DFT-LDA run on W2S3Se (P3m1), Fe substituting for W (next to 6 S), under +1% of biaxial strain in the (0001) plane, 1 in 8 finished: calculated gap between the highest occupied and lowest unoccupied levels = 0.026 eV
GGA-PBE run on CaCdPb(10-10) slab (P-62m), 20.0 Å film finished: WF = 2.66 eV